## tetragonal Ga₂MnTi (P4/mmm)
DFT-r2SCAN results
reflectivity at 450 nm: 45 %
reflectivity at 550 nm: 47 %
reflectivity at 633 nm: 50 %
reflectivity at 650 nm: 50 %

## Ba2AlTe4 (P21/m)
DFT-HSE06 results
calculated band-gap energy: 0.0 eV

## hexagonal AuC₂PZr₄ (P6̄m2)
DFT-r2SCAN results
zirconium 4d density of states at the Fermi energy per eV per zirconium atom: 0.52
gold 5d density of states at the Fermi energy per eV per gold atom: 0.084
carbon 2p density of states at the Fermi energy per eV per carbon atom: 0.093
phosphorus 3p density of states at the Fermi energy per eV per phosphorus atom: 0.082

## monoclinic CuO₆RuSr (C2)
r2SCAN+U results
mean atomic volume: 13 A^3/atom